Computed values

[RPBE//rev-vdW-DF2] reaction Ru(tmm)* → Ru(CH2C(CH)CH2)* + H* on Ru(0001) precovered with 11.8 O per nm², 1.02 nm² cell, tmm: trimethylenemethane (remark: this method puts whole depositions too far uphill): reaction energy E_rxn, non-interacting separate adsorbates = 1.43 eV
[CCSD(T)//ωB97X-D3(BJ)] dissociative electron ionisation of an isolated HfOF₂ molecule giving neutral HfF₂, O⁺ and 2 outgoing electrons (remark: not checked against measurements; the spin-orbit correction may lower a closed shell slightly too much): minimum energy thermochemically required for the reaction at 0 K = 20.25 eV
[LAK on r²SCAN geometries] underdense amorphous InGaZnO₄ of density 4.75 g/cm³, In atom (bonded to 5 O at 2.08 to 2.18 Å), non-defective cell, melt-quench realization 8 (remark: such values missed their lab check, which had only other elements; a learned potential made the glass): ¹¹⁵In quadrupole coupling C_Q (eQV_zz/h) = -144 MHz
[PBEsol + non-self-consistent spin-orbit coupling on rescaled r²SCAN geometries] MoSi₂ in #139, isolated 1.19 nm thick (101) slab, [010] transport at 300 K, 12 atomic layers, two Si-terminated surfaces with an as-cut outer Si–Mo interlayer distance of 0.99 Å (remark: not checked against measurements): ballistic Landauer conductance per width = 7.52 G₀/nm, ballistic Landauer conductance per cross-sectional area G/A = 0.493 ×10¹⁵ S/m², area-normalized ballistic conductance relative to bulk = 4.21, bulk-normalized conductivity (CRTA, same τ as bulk) = 2.62
[r²SCAN on r²SCAN+rVV10 geometries] clean C54-TiSi₂(001) slab, Si atom (bonded to 4 Cl) of intact adsorbed SiCl4, θ = 0.64 nm⁻² (remark: the thin slab distorts; the surface is metastable, as it has a lower form; at best metastable, as a reacted form is lower): ground-state QTAIM charge of Si = 2.87 e, final-state partial charge on Si from Bader analysis, including the charge of the core hole = 1.79 e, Bader electrons gained by the adsorbate upon core-hole creation (overestimates the charge transfer) = 1.18
[PBEsol + defect scattering theory] HfSi2 in Cmcm, Hf vacancy (remark: not checked against measurements): average residual resistivity per at.% over crystal directions, dilute limit = 37.6 μΩ cm per at.%
[ωB97X-D3(BJ)] gaseous SnF2Br⁻, singlet, anion of: bromodifluorotin: Hirshfeld partial charge on tin = 0.20 e, per-atom F Hirshfeld charge = -0.39 e, Hirshfeld partial charge on bromine = -0.42 e
[r²SCAN+rVV10] a-Si₃N₄ with 4.3 NH₂/nm² and 4.3 NH/nm², surface N atom (bonded to 2 H and Si, and to C of the adsorbate; 1.1 Å below the adsorbate-free surface's top heavy atom) beside reacted benzaldehyde (inserted into a surface Si-N bond), θ = 0.86 nm⁻² (remark: one small patch, and a learned potential made the glass; the surface is metastable, as it has a lower form; other products may be lower): length of the N–H bond = 1.02 angstrom, length of the N–Si bond = 2.13 angstrom, length of the N-C bond to the adsorbed species = 1.47 angstrom
[HSE06//r²SCAN+rVV10] hydroxylated β-Ga2O3(010), with 5.8 terminal OH and 5.8 bridging OH per nm², 1.37 nm² surface cell: energy of the highest occupied electronic state in the slab's upper half, with the vacuum level at zero = -7.78 eV, conduction band minimum of the slab's upper half relative to vacuum = -3.10 eV
[PBE0-D3(BJ)//ωB97X-D3(BJ)] gaseous W(C6H6)(CO)2, name: (benzene)dicarbonyltungsten (remark: not checked against measurements): vertical ionisation energy (VIE) = 7.00 eV, AIE = 6.86 eV, vertical electron affinity = 1.19 eV, adiabatic electron affinity EA_ad = 1.47 eV, vertical electron detachment energy of the anion = 1.90 eV
[PBE0-D3(BJ)//ωB97X-D3(BJ)] dissociative electron ionisation of an isolated MoOCl(NH₂) molecule giving neutral MoO(NH₂), Cl⁺ and 2 outgoing electrons (remark: not checked against measurements; a ground state's spin is unsure): minimum energy thermochemically required for the reaction at 0 K = 17.37 eV
[DD-r²SCAN] 4H-SiC in P63mc, Hg on Si's site, on the hexagonal site of Si, net spin 2 μB at charge 0 and 1 μB at charge -1 (remark: such values missed their lab check): emission linewidth at 0 K for electron capture by the 0 charge state = 0.32 eV, emission bandwidth at 0 K for hole capture by a center of charge -1 = 0.31 eV